Computed values

(101)-oriented tetragonal Ta3Nb2Au surface (P4/mmm), d_slab = 12.6 Å
functional: r2SCAN+SOC
surface formation energy: 2.51 J m-2

(100)-oriented tetragonal BaAu2GaGe surface (P4/nmm), d_slab = 9.2 Å
functional: r2SCAN
density of states N(E) averaged over approximately EF ± 0.2 eV: 0.525 states/eV per atom

TiCoAl2, (11-20) film, about 8 Å thick (on the ordered crystal's own axes)
functional: r2SCAN
remark: doubtful: the run may have ended in a false, metastable or unconverged electronic or spin state
density of states N(E) averaged over approximately EF ± 0.2 eV: 0.747 states/eV per atom
spin polarization around the Fermi energy: -9.22 %
maximum site-projected spin moment: 1.538 μ_B

monoclinic NaBeZn3P3 (Cm)
functional: HSE06
calculated electronic band gap: 1.00 eV

monoclinic MgAl2GeN4 (Pm), neutral magnesium antisite on the germanium site (Mg(Ge)), 32 atoms/cell
functional: PBEsol+D3
total magnetization of the cell: 2 μ_B
maximum site-projected spin moment: 0.736 μ_B

trigonal NbW4AlN6 (P3m1), neutral missing nitrogen atom (v(N)) (site 2 of 6), 48 atoms per supercell, pure elements as reference
functional: MACE-MPA-0 (machine-learned potential)
ΔEf: 0.28 eV

D022 VAl3 (I4/mmm), manganese substitutional on aluminum (Mn(Al)) (site 2 of 2), 1 out of 27
functional: HSE06
remark: doubtful
ΔE_sub: 0.76 eV

PdTe (R-3m), neutral H interstitial, 28-atom cell
functional: r2SCAN+rVV10
density of states N(E) averaged over approximately EF ± 0.4 eV: 0.482 states/eV per atom